Simulation summary

Calculations on Ba2BiGaO6 (space group Fm-3m) with HSE06 yield a calculated energy gap of 0.31 eV.
Calculations on AgNO3 (space group R3c) with G0W0 with spin-orbit coupling yield a calculated energy gap of 4.34 eV.